Computed values

Task: estimate the RPBE-D3//r2SCAN+rVV10 result for SiMe3(NMe2) adsorbed on Ge(100)-(2×1), with one Cl on each dimer atom (molecularly adsorbed at 0.78 per nm²) (remark: not checked against measurements).
Answer: ΔE_ads (negative means binding) -0.47 eV

Q: What does CCSD(T)-corrected RPA+rSE//r2SCAN+rVV10 give for AlMe3 on Br-terminated Si(100)-(2×1) with one Br per dimer atom (molecularly adsorbed at 0.85 per nm²) (remark: not checked against measurements; counts from the monomer, though the vapour can be largely dimers; at best metastable, as a reacted form is lower in r2SCAN+rVV10)?
A: The ΔE_ads (negative means binding) is -0.41 eV.

Q: What does rev-vdW-DF2//r2SCAN+rVV10 give for EtCOOH adsorbed on bare α-Al2O3(0001) (molecularly adsorbed at 0.73 per nm²) (remark: at best metastable, as a reacted form is lower in r2SCAN+rVV10)?
A: The ΔE_ads (negative means binding) is -1.57 eV.

Task: estimate the HSE06-D3//r2SCAN+rVV10 result for CH4 adsorption on fluorinated monoclinic HfO2(001), bridging F coverage 7.6 nm⁻² (molecularly adsorbed at 0.95 per nm²) (remark: not checked against measurements; one of several forms of this termination; the surface is metastable, as it has a lower form).
Answer: ΔE_ads (negative means binding) -0.27 eV

Q: What does RPA@PBEsol//r2SCAN+rVV10 give for HCl/a-SiO2 with 4.1 surface OH groups per nm² (molecularly adsorbed at 0.69 per nm²) (remark: not checked against measurements; one small patch, and a learned potential made the glass; the surface is metastable, as it has a lower form)?
A: The ΔE_ads (negative means binding) is -0.31 eV.

Q: What does vdW-DF2 give for COS on clean NiSi(010) (Pnma setting, b the shortest axis) (molecularly adsorbed at 0.89 per nm²) (remark: not checked against measurements; the thin slab distorts; the surface is metastable, as it has a lower form)?
A: The ΔE_ads (negative means binding) is -0.69 eV.

Task: estimate the RPA@PBEsol//r2SCAN+rVV10 result for AlCl3 adsorbed on chlorinated rutile TiO2(110), with 2.6 terminal Cl and 2.6 bridging Cl per nm² (coverage 0.87 per nm², intact) (remark: not checked against measurements; depends on the slab's thickness; counts from the monomer, though the vapour can be largely dimers).
Answer: ΔE_ads (negative means binding) -1.48 eV

Q: What does optB88-vdW//rev-vdW-DF2 give for Al(N(CH3)2)(CH3)2 adsorbed on Mo(110) (remark: the same calculation in rev-vdW-DF2 missed its lab check; some starts fell apart, so it may be short-lived)?
A: The binding energy to the surface (negative if bound) is -2.42 eV and the energy of formation from Al(s), CH4(g), NH3(g) and H2(g) is 0.19 eV.

Q: What does vdW-DF2 give for SiCl4 on NH-terminated TiN(111), with 1 ML NH in the next-layer N sites (molecularly adsorbed at 1.08 per nm²) (remark: not checked against measurements; an idealized termination)?
A: The ΔE_ads (negative means binding) is -0.40 eV.

Task: estimate the RPBE//rev-vdW-DF2 result for N2H4 on Ru(0001) (remark: the same calculation in rev-vdW-DF2 missed its lab check).
Answer: binding energy to the surface (negative if bound) -0.78 eV and formation energy referenced to gas-phase NH3 and H2 1.23 eV

Task: estimate the RPBE-D3//r2SCAN+rVV10 result for HfCp2Me2 adsorbed on β-Si3N4(0001) with 6.0 NH2 and 6.0 NH per nm² (coverage 0.67 per nm², intact) (remark: not checked against measurements).
Answer: ΔE_ads (negative means binding) -0.70 eV

Q: What does vdW-DF2 give for enol acetylacetone adsorbed on clean Ir(111) (molecularly adsorbed at 0.98 per nm²) (remark: the same calculation in r2SCAN+rVV10 missed its lab check)?
A: The ΔE_ads (negative means binding) is -0.35 eV.

Q: What does vdW-DF2 give for P(OMe)3 adsorbed on bare Cu(111) (molecularly adsorbed at 1.14 per nm²) (remark: the same calculation in r2SCAN+rVV10 missed its lab check)?
A: The ΔE_ads (negative means binding) is -0.80 eV.

Q: What does RPBE//rev-vdW-DF2 give for Si2H6(ads) on hex. MoSi2(10-11) (Si-term.) (remark: the same calculation in rev-vdW-DF2 missed its lab check)?
A: The binding energy to the surface (negative if bound) is 0.19 eV and the formation energy referenced to gas-phase SiH4 and H2 is 0.31 eV.

Task: estimate the r2SCAN+rVV10 result for pyrrole adsorbed on Co(0001), with a full layer of H in fcc hollows (molecularly adsorbed at 1.19 per nm²) (remark: not checked against measurements).
Answer: ΔE_ads (negative means binding) -0.52 eV